Simulation summary

GaAs, oxygen on the arsenic site neighboring magnesium on the gallium site, defect charge of 0; r2SCAN; q_Bader(Ga) averaged over 2 atoms 2.5 Å from the defect center: 0.92 e; Bader charge of one As atom 3.1 Å from the defect center: -0.90 e; q_Bader(As) averaged over 2 atoms 3.3 Å from the defect center: -0.89 e; Bader charge of one Ga atom 3.6 Å from the defect center: 0.64 e; q_Bader(As) averaged over 2 atoms 3.8 Å from the defect center: -0.68 e; q_Bader(As) averaged over 2 atoms 4.0 Å from the defect center: -0.68 e
beta-Ga2O3, hydrogen interstitial neighboring tin on the gallium site, charge 0, on the Ga site with 6 O at 1.94 to 2.07 Å, atom: Ga with 1 H at 1.70 Å and 4 O at 1.88 to 1.90 Å, 1.7 Å from the defect; r2SCAN; ground-state partial charge on gallium from Bader analysis: 1.86 e; shift in the QTAIM atomic charge of Ga from its value in the defect-free crystal: -0.05 e
NH2/H-terminated GaN(10-10) (one NH2 on each top-layer Ga, one H on each top-layer N), surface Ga atom (bonded to 3 N, and to C of the adsorbate; 1.7 Å below the adsorbate-free surface's top heavy atom) beside reacted CO (turned into CH2NO (with NH2 from the slab, on Ga)), surface concentration Γ = 1.01 nm⁻²; r2SCAN on r2SCAN+rVV10 geometries (remark: other products may be lower); Bader effective charge of gallium in the ground state: 1.50 e; final-state partial charge on Ga from Bader analysis, including the charge of the core hole: 1.78 e
Ti3SiC2 (P63/mmc), vacancy-mediated gallium diffusion, Si-site substitutional–vacancy pair, vacancy also on the Si site; r2SCAN; Bader charge on Ga at the saddle point: -0.96 e; μ(Ga) at the transition state: 0 μ_B; relaxation volume ΔV_rel at the transition state: 4.3 Å3; shortest Ga-Si interatomic distance at the saddle point: 2.45 Å; shortest Ga-Ti interatomic distance at the saddle point: 2.52 Å
clean Pd(111), Ga atom (in CH3Ga; bonded to C, and to 3 Pd of the surface) of reacted GaMe3 (split into CH3Ga (on Pd) and 2 × CH3 (on Pd)), surface concentration Γ = 0.95 nm⁻²; r2SCAN on r2SCAN+rVV10 geometries (remark: other products may be lower); Bader effective charge of gallium in the ground state: 0.91 e; final-state partial charge on Ga from Bader analysis, including the charge of the core hole: 0.90 e; change in adsorbate Bader electron population from the ground state to the core-hole state (overestimates electron transfer): 0.99